Computed values

| formula | system | method | remark | result |
|---|---|---|---|---|
| Ru(C6H6)/Ru(10-15) | - | optB88-vdW//rev-vdW-DF2 | the same calculation in rev-vdW-DF2 missed its lab check | formation energy, ΔE_form, using solid Ru, CH4 gas and H2 gas as references 4.08 eV |
| O interstitial defect in amorphous InGaZnO4, cooling rate = 3 K/ps | at a site where it rests at charge 0 as a peroxide ion, with O bonded to Ga at 1.92 Å, In at 2.22 Å, and O bonded to Ga at 1.94 Å, In at 2.14 Å, Fermi level at the conduction band minimum, against ½O2 | DFT (r2SCAN) | a learned potential made the glass; not checked against measurements, and a related check on crystals missed; one site in one model | formation energy of the defect in the 0 charge state 0.71 eV; formation energy of the defect in the -2 charge state -0.26 eV |
| SiC/Mo(110) | - | rev-vdW-DF2 | this method missed its lab check | formation energy E_f with respect to gaseous CH4, SiH4 and H2 0.06 eV |